Simulation summary

vdW-DF3-opt2 gives NaCdPbSb [F4̄3m] a bulk modulus of 34 GPa.